r2SCAN gives ScIrH6 [R-3m] an incompressibility of 94 GPa. r2SCAN predicts that LiAl5Sb4Te2 [C2] has an incompressibility of 46 GPa. r2SCAN predicts that Tl3Ga5O12 [P21] has an incompressibility of 105 GPa. r2SCAN gives HfIrGa5 [P4/mmm] an incompressibility of 127 GPa. r²SCAN+rVV10 predicts that Ba3Ge4Te [I4/mcm] has an incompressibility of 33 GPa. r²SCAN+rVV10 gives ZrTiMoO7 [P21/c] an incompressibility of 83 GPa. r2SCAN gives KTaW6Si6N18 [C2/m] an incompressibility of 137 GPa. r2SCAN gives Sc3AsTe [P4/nmm] an incompressibility of 65 GPa. r²SCAN+U gives Nd3Cu2Sc(SO4)4(TeO3)4 [P1] an incompressibility of 51 GPa. r2SCAN gives ordered Ga1.5Al0.5O3 [R-3] an incompressibility of 240 GPa. r2SCAN predicts that Nb3IrB4 [Pmmm] has an incompressibility of 290 GPa. r2SCAN gives Mg13Ti3O14 [Pm-3m] an incompressibility of 158 GPa. r²SCAN+rVV10 gives CsNa2TlHfO4 [Ima2] an incompressibility of 30 GPa. r²SCAN+D4 gives HfTe5 [Cmcm] an incompressibility of 23 GPa. r2SCAN predicts that SrIn2O4 [Fd-3m] has an incompressibility of 129 GPa. r²SCAN+U predicts that K6Fe6SnSi17O48 [P1] has an incompressibility of 54 GPa. r2SCAN predicts that Ta4Ru2Rh7Pt7 [P4/mmm] has an incompressibility of 287 GPa. r²SCAN+rVV10 gives B2ONH [C2/m] an incompressibility of 46 GPa. r²SCAN+U predicts that rutile MoO2 [P42/mnm] has an incompressibility of 245 GPa. r2SCAN predicts that Si9O17Te [P21] has an incompressibility of 18 GPa. r²SCAN+rVV10 predicts that CaAl2Se4 [I-4] has an incompressibility of 31 GPa. r²SCAN+rVV10 gives CaRe2O8 [P-3m1] an incompressibility of 29 GPa. r²SCAN+rVV10 gives Ge5NbOF15 [P1] an incompressibility of 27 GPa. r2SCAN gives HgTiO3 [P-1] an incompressibility of 91 GPa.